[RPBE//r²SCAN+rVV10] hydroxyl-terminated alpha-Al2O3 (0001) (15.3 bridging OH per nm²) at a HF coverage of 1.5 per nm², 1.37 nm² cell (remark: a rebuilt layer, which a real surface needn't reach): vacuum-level shift ΔE_vac from the unmodified surface, with the slab-interior potential as reference = 0.34 eV
[HSE06//r²SCAN+rVV10] Si0.5Ge0.5(100)-(2×1) with one H per dimer atom, after substituting Cl for 1.6 H per nm², 1.23 nm² cell (remark: one random arrangement of the alloy; r2SCAN+rVV10 missed its lab check on level shifts): vacuum-level shift ΔE_vac from the unmodified surface, with the slab-interior potential as reference = 0.39 eV
[HSE06//r²SCAN+rVV10] Cl-covered GaAs(110) at a coverage of 17.7 Cl atoms/nm², starting from the clean surface, 1.35 nm² cell (remark: a rebuilt layer, which a real surface needn't reach; r2SCAN+rVV10 missed its lab check on level shifts): vacuum-level shift ΔE_vac from the unmodified surface, with the slab-interior potential as reference = 1.34 eV
[r²SCAN+rVV10] 4H-SiC(0001), with one H on each top Si atom, after adsorbing 12.2 O per nm², 0.98 nm² cell (remark: a rebuilt layer, which a real surface needn't reach; on the hexagonally stacked one of this polytype's two terraces; this method missed its lab check on level shifts): vacuum-level shift ΔE_vac from the unmodified surface, with the slab-interior potential as reference = -2.28 eV